Calculated properties

| compound | symmetry | system | theory | result | experimental value |
|---|---|---|---|---|---|
| Ga₃AlAs₂Sb₂ | Pmm2, No. 25 | (100)-plane biaxial strain: +1.6%, cell clamped out of plane | HSE06 | calculated min. direct gap 0.578 eV; strain energy 6.121 meV atom⁻¹; average in-plane stress (σxx + σyy)/2 (tensile > 0) 2.285 GPa | - |
| Au₂ZnSiS₄ | Pmn2₁, No. 31 | -3.6% (001) biaxial strain | r²SCAN+rVV10 | calculated min. direct gap 1.559 eV | - |
| LiTaF₆ (lithium tantalum fluoride) | C2/m, No. 12 | constrained to the LiVF₆ lattice | DD-PBE0+SOC | calculated min. direct gap 11.76 eV | - |
| BeTe (beryllium telluride) | F4̄3m, No. 216 | +6.75% shear deformation between [110] and [001] | DD-RSH-CAM | calculated min. direct gap 3.875 eV | unstrained BeTe (zinc blende, F-43m): smallest direct gap = 4.1 eV (300 K, optical reflection) |